Computed values

With r²SCAN, we obtain for a Ga atom (bonded to 5 O; 3.24 Å from the defect) at interstitial H (charge -1; as a hydroxyl; nearest metals Ga at 2.4 Å, Ga at 2.4 Å, Zn at 2.5 Å, In at 3.1 Å and In at 3.2 Å) in a-InGaZnO4 (cooling rate 3 K/ps) (remark: not checked against measurements; a learned potential made the glass; metals trap two of the electrons, and in HSE06 such forms are almost never as stable as charge +1; includes a lasting rearrangement of the glass; without the cell's charged background, about 0.2 eV higher per unit of positive charge; with the core hole its sign may differ) a ΔEB(Ga 1s, initial state) with respect to the pristine-film Ga average of 0.28 eV and an initial-state Ga 1s core-level shift (CLS) from the same atom's binding energy in the pristine structure of -0.12 eV.
With rev-vdW-DF2 on r2SCAN+rVV10 geometries, we obtain for one Ar atom in vitreous Nb2O5 (at one cell's lowest site, centred 2.98 Å from the nearest atom of the undisturbed glass, closest contact Ar to O 3.15 Å) (remark: not checked against measurements; a learned potential made the glass; bonds of the glass change) a solution energy E_sol (gas-phase reference, negative = bound) of -0.23 eV.
With RPA@PBEsol//r2SCAN+rVV10, we obtain for SiCl4 adsorbed on the clean α-Al2O3(0001) surface (coverage 0.73 per nm², intact) (remark: not checked against measurements; at best metastable, as a reacted form is lower in r2SCAN+rVV10) an adsorption energy (negative if bound) of -0.49 eV.
Calculations on the elementary step chain-C6* → CCCCC* + C* on Al3Ti(110) (Al termination) (chain-C6: a chain of bare carbon atoms) with rev-vdW-DF2 (remark: this method missed its lab check; the barrier may be too low, as DFT didn't follow the whole path) yield an activation barrier relative to the adsorbed reactant of 1.26 eV.
Calculations on the gas-phase addition WOF4 + HCl → W(OH)ClF4 with ωB97X-D3(BJ) yield a ΔrS(298 K, 1 bar) of -123.8 J/(mol K) and a ZPE correction to ΔH_rxn of 10.5 kJ/mol.
Calculations on O_i defect in amorphous In-Ga-Zn oxide, cation ratio In:Ga:Zn = 1:1:4 (at a site where it rests at charge 0 as a peroxide ion, with O bonded to Zn at 2.00 Å, In at 2.23 Å, and O bonded to Zn at 1.97 Å, Zn at 1.98 Å, Fermi level at the conduction band minimum, against ½O2) with HSE06 (relaxed in HSE06) (remark: a learned potential made the glass; not checked against measurements, and a related check on crystals missed; one site in one model; includes a lasting rearrangement of the glass) yield an energy of formation for charge state -2 of -1.30 eV.
With LAK on r2SCAN geometries, we obtain for a Zn atom (bonded to 4 O; 2.67 Å from the defect) at an O vacancy holding one H (charge +1; as H on metal; the missing O was bonded to 1 In and 2 Zn; nearest metals In at 1.8 Å, Zn at 2.1 Å, Zn at 2.7 Å, In at 3.6 Å and In at 3.6 Å) in amorphous InZnO_x (In/Zn = 5/1) (remark: such values missed their lab check; a learned potential made the glass) a C_Q(⁶⁷Zn) of -25.6 MHz.
With RPBE//r2SCAN+rVV10, we obtain for the reaction Al(CH3)2* + F* + Al(CH3)3(g) → Al(CH3)3* + AlF(CH3)2(g) at the added Al atom (originally bonded to 5 F) on α-AlF3(01-12) with one added AlF3 unit (1.92 nm² cell) (remark: not checked against measurements; a state may be metastable) a reaction energy ΔE for taking up the ligand of 0.78 eV.
With r2SCAN with half a core hole, we obtain for an O atom (neighbours Zn at 2.00 Å (which has 4 O), Zn at 2.04 Å (4 O), In at 2.11 Å (5 O), In at 2.29 Å (5 O)) in amorphous In-Zn oxide (In:Zn = 1:1) (defect-free, quenched sample 4, 1 eV broadening, energy scale calibrated to ZnO's measured peak) (remark: not checked against measurements; a learned potential made the glass) an O K-edge absorption cross section at the 1st of 4 peaks of 1.00 Mb, a σ_abs at O K-edge peak 2 of 4 of 0.89 Mb, an O K-edge XAS peak height (absolute cross section, 3rd of 4 peaks) of 0.74 Mb and an O K-edge XAS peak cross-section (peak 4 of 4) of 0.42 Mb.
With r2SCAN with spin–orbit coupling + Boltzmann transport with a constant mean free path, we obtain for Sc2Os5B4 (Pbam) (r2SCAN structure, axes c < a < b) (remark: not checked against measurements) an orbital magnetoresistance with the field perpendicular to the current (three-axis average, field × mean free path = 100 T nm) of 2.2 %, an orbital magnetoresistance with the field perpendicular to the current (three-axis average, field × mean free path = 1000 T nm) of 54 %, a longitudinal orbital MR ratio [ρ(B) − ρ(0)]/ρ(0) at Bℓ = 100 T nm, three-axis mean of 0.28 % and a longitudinal orbital MR ratio [ρ(B) − ρ(0)]/ρ(0) at Bℓ = 1000 T nm, three-axis mean of 4.9 %.
Calculations on the reaction [C2H3O2]* + Mo(cht)(CO)3 → [C2H3O2]Mo(cht)(CO)2* + CO (Mo(cht)(CO)3 = tricarbonyl(cycloheptatriene)molybdenum) at a full inhibitor layer of acetic acid (bound by AcOH + NH2* → C2H3O2* + NH3; 4.3 per nm²) on amorphous Si3N4 with 4.3 NH2 and 4.3 NH per 100 Å² of surface (1.16 nm² cell, gas at 10 Pa) with transition-state theory on optB88-vdW//r2SCAN+rVV10 (remark: not checked against measurements; an unconfirmed saddle; its edge-sharing tetrahedra may be unusually reactive; one patch of a glass that a learned potential made; the slab has a lower form; with estimated vibrations) yield a log10 of the net turnover frequency in s⁻¹ at 150 °C, neglecting competing reactions of -10.8, a log10 of the net turnover frequency in s⁻¹ at 250 °C, neglecting competing reactions of -8.9 and a log10 of the net turnover frequency in s⁻¹ at 350 °C, neglecting competing reactions of -7.6.
Calculations on pyrite-type copper diselenide (r2SCAN structure) with r2SCAN + Boltzmann transport with a constant mean free path (remark: this method missed its lab check) yield a Hall carrier concentration nH at 295 K (from the magnitude of the mean RH) of 3.08 ×10²² cm⁻³ and a μH/λ at 295 K (mean free path λ in nm) of 1.33 cm2/V·s.